DFT results

Ga₂ZnCuAu₄ [No. 123] (in the Rh₄CuZnGa₂ lattice) was studied in HSE06, where its calculated band gap equals 0.00 eV.